DFT results

| Crystal | Space group | System | Functional | Result |
|---|---|---|---|---|
| Sr4(CN2)N2 | Pnma | - | the study of doping limits (r²SCAN, against HSE06's band edges) | n-type dopability limit below the conduction-band minimum (CBM) -0.15 eV; p-type dopability limit above the valence band edge 0.69 eV |
| Hf2MoIn | P4/mmm | - | r²SCAN+rVV10 | formation energy from the elements -0.3 eV per atom |
| δ-Sb₂Te | - | (01-12) facet | rev-vdW-DF2 | γ_surf 0.5 J m-2 |
| Mg3CdTe4 | P-4m2 | (114) surface | r²SCAN+rVV10 | γ_surf 0.5 J m-2 |